Calculated properties

Calculations on LiGaS2 (Pna21) with r²SCAN+D4 yield a magnetic moment of 0.00 μB per atom.
With r²SCAN+U, we obtain for Ni2Cs5Cl9 (C2/m) a magnetic moment of 0.00 μB per atom.